DFT (r2SCAN) run on ordered Cd0.75Hg0.25Se(010) in Pmn2_1, #31, film thickness 14.9 Å finished: calculated smallest direct gap = 1.125 eV
HISS+SOC run on La2O3 in R-3c, #167 finished: calculated smallest direct gap = 6.153 eV [experiment: La2O3 (C-form, Ia-3): optical gap = 5.6 eV (film, onset of strong absorption, UV absorption edge)]
hybrid DFT (HSE06) run on fergusonite YNbO4 in C2/c, #15, Lu(Nb), 1 of 4 replaced finished: calculated maximum gap around the Fermi energy = 3.060 eV, calculated energy gap between occupied and unoccupied states = 1.858 eV, total spin magnetic moment of the cell = 2 μ_B, maximum local spin moment = 0.655 μ_B [experiment: undoped YNbO4 (C2/c): optical gap = 4.4 eV (luminescence excitation spectrum)]
PET-OMat-S (machine-learned potential) run on Pt2CoNiGa2 in P-1, #2 finished: ΔE_mix vs. C2/m PtNiGa and C2/m PtCoGa = 12.79 meV atom⁻¹
DFT (r2SCAN) run on TaMoFe4 in P-3m1, #164 (remark: doubtful: it includes the strain energy of another functional's geometry) finished: formation enthalpy = 0.12 eV per atom
rev-vdW-DF2 run on CdAl2Te4 in P-42m, #111 finished: calculated maximum gap around the Fermi energy = 1.357 eV, calculated energy gap between occupied and unoccupied states = 1.357 eV
hybrid DFT (HSE06) run on La2ScPt3Si4 in P-4m2, #115, Sc(Pt)^0 (5-fold site), 30-atom simulation cell, with respect to the elemental phases (remark: doubtful: it includes the strain energy of another functional's geometry) finished: defect formation enthalpy ΔH_f = 2.98 eV
hybrid DFT (HSE06) run on Nb6Mo(100) in C2/m, #12, film thickness 5.1 Å finished: WF = 4.03 eV
DFT-LDA run on Ir2CoZn, (110)-oriented slab, t ≈ 8 Å, outermost Co atoms replaced with Ru finished: DOS near E_F (about ±0.2 eV) = 1.323 states/eV per atom, degree of spin polarisation around E_F = -9.17 %, maximum local spin moment = 0.840 μ_B
DFT-LDA run on HfPtS3Se in Pm, #6, atomically thin sheet, number of layers: 1 finished: calculated smallest direct gap = 1.165 eV
DFT (PBEsol) run on InAlPSb in R3m, #160, Mg(In) (next to 4 Sb), 1 of 8 replaced (remark: doubtful) finished: total spin magnetic moment of the cell = 0.239 μ_B, maximum local spin moment = 0.019 μ_B
BEEF-vdW run on cubic perovskite CsCdF3 in Pm-3m, #221, Hg(Cd), 1 of 7 replaced (remark: doubtful: it includes the strain energy of another functional's geometry) finished: substitution energy = 2.50 eV
MACE-MPA-0 (machine-learned potential) run on Ti3AuAl2 in P4/mmm finished: Voigt–Reuss–Hill shear modulus = 62.68 GPa, E_VRH = 162.6 GPa, C11 = 203.1 GPa, C12 = 74.79 GPa, C13 = 114.0 GPa, C33 = 192.5 GPa
r2SCAN+rVV10 run on NaVO2F2 in P2_1, #4, Pb(Na), 1 of 4 replaced finished: substitution energy = 1.61 eV
GW (G₀W₀@r2SCAN) run on spinel ZnGa2O4, Se(Ga), 1 of 8 replaced finished: calculated maximum gap around the Fermi energy = 2.229 eV, calculated energy gap between occupied and unoccupied states = 2.229 eV
DSH run on HNiOF in R3m, #160, Pd(Ni), 1 of 7 replaced finished: maximum local spin moment = 1.831 μ_B
MACE-MPA-0 (machine-learned potential) run on TiCu3 in Fm-3m finished: cell volume per atom = 13.2 Å^3/atom
DFT (PBEsol) run on Sc3O(10-10) in R-3c, #167, film thickness 6.4 Å finished: WF = 3.09 eV
r2SCAN+D3(BJ)-ATM+SOC run on SrAgTaS4 in P21/m, (100) surface, 11.8 Å film finished: valence band maximum below the vacuum level = 6.00 eV
hybrid DFT (HSE06) run on K2H4CdCr2O10 in P-1, #2, Cs(K), Cs doping level: 16.7% finished: calculated maximum gap around the Fermi energy = 4.334 eV, calculated energy gap between occupied and unoccupied states = 4.334 eV
DFT (r2SCAN) run on Cs2NbBr2I4 in I4/mmm, #139, Ta(Nb), 1 of 4 replaced finished: lattice constant a = 8.237 Å, lattice constant c = 11.07 Å, mean dopant-site bond length (CN = 6) = 2.709 Å, volumetric strain based on volume per atom = 0.035 %
DFT (PBEsol) run on Pd9GaSn2 in I4mm, #107, V(Sn)^0 (site 2 of 2), 24-atom simulation cell, with respect to the elemental phases finished: defect formation enthalpy ΔH_f = 3.50 eV
DFT-LDA run on PbSe2 in I4/mcm, #140, Mg(Pb), 1 of 8 replaced (remark: doubtful: it includes the strain energy of another functional's geometry) finished: substitution energy = -1.05 eV
MACE-MPA-0 (machine-learned potential) run on NiAu4 in I4/m finished: bulk modulus = 142 GPa
TASK run on cotunnite PbCl2 in Pnma, (001) surface, 10.0 Å film finished: E_vac − E_CBM = 3.26 eV
DFT-LDA run on Ba2SrS3 in P-3m1, #164 (remark: doubtful: it includes the strain energy of another functional's geometry) finished: formation enthalpy = -2.24 eV per atom
MS-B86bl run on ordered InAs0.875Sb0.125 in R3, #146, Se(As) (site 2 of 3), 1 of 14 replaced (remark: doubtful: it includes the strain energy of another functional's geometry) finished: substitution energy = -0.15 eV
vdW-DF3-opt2 run on YTaN2O(010) in Pmc2_1, #26, film thickness 12.2 Å finished: E_vac − E_CBM = 3.17 eV
TASK run on D022 VPd3, Ta(V), 1 of 8 replaced finished: DOS near E_F (about ±0.4 eV) = 0.833 states/eV per atom, degree of spin polarisation around E_F = 45.09 %, maximum local spin moment = 2.272 μ_B
DFT (PBEsol) run on Cs2NaTiCl6, (110)-oriented slab, t ≈ 11 Å, outermost Cl atoms replaced with I finished: maximum local spin moment = 1.032 μ_B
HISS run on vacancy-ordered double perovskite Rb2PdBr6(110), film thickness 3.6 Å finished: valence band maximum below the vacuum level = 7.58 eV
hybrid DFT (HSE06) run on IrAl2 in P-62m, #189 finished: calculated bandgap = 0.00 eV